- gas-phase dissociation AlMe2(NMe2) → AlMe(NMe2) + CH3: PBE0-D3(BJ)//ωB97X-D3(BJ) (remark: not checked against measurements) BDE at 0 K 3.42 eV
- ligand-exchange pathway from MoOCl₃ + Al(CH₃)₃ to MoO(CH₃)Cl₂ + Al(CH₃)₂Cl in the gas phase: ωB97X-D3(BJ) ΔS_r(T = 298 K, P = 1 bar) -2.1 J/(mol K), ΔZPE of reaction 3.8 kJ mol⁻¹
- tetragonal PbTiO₃, Co interstitial defect: r2SCAN with HSE06 band edges (remark: a lower state may be missing) zero-phonon line for hole capture in charge state +1 1.72 eV, E_rel (h⁺ capture at q = +1) 0.66 eV, mean phonon energy E_ph for capture of a hole by the +1 charge state 36 meV, lower bound to the Huang-Rhys S factor for hole capture at a centre in charge state +1 18.4, classical barrier height E_b for nonradiative h⁺ capture at q = +1 0.42 eV, emission bandwidth at 300 K for hole capture by a center of charge +1 0.47 eV
- C (Fd3̄m, #227), recoil event initiated on the carbon sublattice, primary knock-on atom with 4 bonds to carbon, 0 K simulation cell of 184 atoms, launched roughly 3° off [110] and 37° from head-on toward a bonded neighbor, launch line passing 0.1 Å from the carbon atom 2.5 Å ahead: r2SCAN molecular dynamics (remark: not checked against measurements; from the kinematics of one head-on collision with a free atom) kinematic threshold energy E_th of incident H ions for any lasting lattice damage 206 eV, kinematic threshold energy E_th of incident He ions for any lasting lattice damage 78.7 eV, kinematic threshold energy E_th of incident B ions for any lasting lattice damage 59.2 eV, kinematic threshold energy E_th of incident F ions for any lasting lattice damage 62.2 eV, kinematic threshold energy E_th of incident Ar ions for any lasting lattice damage 83.0 eV, kinematic threshold energy E_th of incident As ions for any lasting lattice damage 124 eV
- the reaction Al(acac)(CH3)* → Al(acac)* + CH3* on Mo(110), acac: acetylacetonate: r2SCAN+rVV10//rev-vdW-DF2 (remark: the same calculation in rev-vdW-DF2 missed its lab check) E_TS − E_IS, with the adsorbed reactant as initial state 1.12 eV
- VSi₂ (P6₂22, #180), vacancy-mediated Si self-diffusion jump, jump distance 2.65 Å, fractional displacement (0.33, -0.35, 0): DFT (r2SCAN) (remark: not checked against measurements) migration energy E_m 0.62 eV
- amorphous HfO₂ with 6.7 OH per 100 Å² of surface, (cyclopentadienyl)trimethoxohafnium adsorbed on a full inhibitor layer of bis(dimethylamino)dimethylsilane (bound by SiMe2(NMe2)2 + H* → SiC4H12N* + C2H7N; 1.7 per nm²), in-plane cell area 1.19 nm²: transition-state theory on rev-vdW-DF2//r2SCAN+rVV10 (remark: not checked against measurements; one patch of a glass that a learned potential made; with estimated vibrations) Arrhenius activation energy of molecular desorption at 250 °C 0.58 eV, log10 of the first-order rate constant for molecular desorption in s⁻¹ at 150 °C 11.4, log10 of the first-order rate constant for molecular desorption in s⁻¹ at 250 °C 12.7
- rhodium cluster (6 atoms) on SiO₂ (α-cristobalite, (101) surface, 4.9 Si-CH₃ per nm²), lowest-energy isomer identified, without surface reaction: rev-vdW-DF2 (remark: the same calculation in r2SCAN+rVV10 missed its lab check; rests on an intact structure that is metastable against reacting with the surface) formation energy per atom relative to the bulk metal 2.66 eV, E_b = (E_slab + n E_atom − E_cluster/slab)/n 3.45 eV, energy to split into supported clusters of 4 and 2 atoms 3.64 eV, energy to split into supported clusters of 3 and 3 atoms 4.61 eV
- F-terminated α-Al₂O₃(0001) (15.3 F/nm²), reaction AlBr* + 2 F* → Al vacancy + AlF2Br(g) at a top Al atom (originally bonded to 3 O and 3 F), 1.37 nm² slab cell: ωB97M-V//r2SCAN+rVV10 (remark: not checked against measurements) desorption energy of the volatile etch product 3.55 eV
- amorphous Ta₂O₅ with 4.7 OH per 100 Å² of surface, reaction SiMe2(NMe2)2 → SiC6H18N2(H)* (in which the surface's O-H bond parts, with what it took from the surface in brackets; SiMe2(NMe2)2 = bis(dimethylamino)dimethylsilane), in-plane cell area 1.27 nm²: optB88-vdW//r2SCAN+rVV10 (remark: not checked against measurements; one patch of a glass that a learned potential made; the slab has a lower form) energy change of reaction from isolated reactants to adsorbed products -1.78 eV
- gaseous Mn(MeCp)(CO)3, name: tricarbonyl(methylcyclopentadienyl)manganese: ωB97X-D3(BJ) min. Mn-C distance (centre to ligand) 1.798 angstrom, center-to-ligand d_max(Mn–C) 2.151 angstrom, C–Mn–C valence angle 93 degrees, C-Mn-MeCp angle 123 degrees
- beta-Si₃N₄ (P6₃/m, #176), Zr substituting for Si, most stable configuration of each charge state: hybrid DFT (HSE06) (remark: the supercell may bias an open shell's anisotropy; not checked against measurements) shift of the defect formation energy on -1.5% hydrostatic volume change, q = -1, Fermi level pinned at the valence band maximum 345 meV, shift of the defect formation energy on +1.5% hydrostatic volume change, q = -1, Fermi level pinned at the valence band maximum -341 meV, formation energy at -2% (001) biaxial strain relative to the unstrained crystal, charge state -1, Fermi level at the valence band maximum 547 meV, formation energy at +2% (001) biaxial strain relative to the unstrained crystal, charge state -1, Fermi level at the valence band maximum -563 meV, formation energy at -1% strain under [100] uniaxial stress relative to the unstrained crystal, charge state -1, energetically most favourable orientation, Fermi level at the valence band maximum 28 meV, formation energy at +1% strain under [100] uniaxial stress relative to the unstrained crystal, charge state -1, energetically most favourable orientation, Fermi level at the valence band maximum -167 meV
- Mo6/Cu(111), most stable 3D or vertical isomer: r2SCAN+rVV10 closest Mo···Mo contact within the cluster 2.34 angstrom, nearest-neighbor distance to a surface Cu atom 2.53 angstrom, cluster charge by Bader (QTAIM) partitioning 1.25 e, Hirshfeld-partitioned net spin moment on the supported cluster 1.1 Bohr magnetons, metal–support adhesion energy of the whole cluster, with the free cluster held in its adsorbed shape (positive if bound) 11.51 eV
- Li interstitial within a freestanding 2H-WSe₂ monolayer: hybrid DFT (HSE06) (remark: the same atoms are lower as another defect; such sites, shapes and spins missed their lab check) Li–W bond length to the nearest neighbor (q = 0) 2.26 angstrom, Bader (QTAIM) charge of the Li atom, q = 0 0.79 e, Li–W bond length to the nearest neighbor (q = -1) 2.26 angstrom, Bader (QTAIM) charge of the Li atom, q = -1 0.79 e, N_↑ − N_↓ (q = -2) 1 Bohr magnetons, Li–W bond length to the nearest neighbor (q = -2) 2.26 angstrom
- β-LiPb (Pm3̄m, #221): DFT (r2SCAN) (remark: not checked against measurements; the lattice has imaginary phonons at 295 K in one or more functionals) open Fermi surface sheets as a percentage of total Fermi surface area 67 %, closed electron pocket share of the Fermi surface area 18 %, closed hole pocket share of the Fermi surface area 15 %
- *NiI₂ → *NiI + *I on the Ni/Si-terminated NiSi(111) facet: rev-vdW-DF2 (remark: this method puts whole depositions too far uphill) Δ_rE for separately adsorbed species -0.58 eV